{"formula": "gaseous Cr(CO)4(SMe2)⁺", "case": "doublet, cation of: tetracarbonyl(dimethyl sulfide)chromium", "xc": "ωB97M-V//ωB97X-D3(BJ)", "remark": "a ground state's spin is unsure", "quartet–doublet electronic energy gap (EQ − ED) [eV]": -0.05}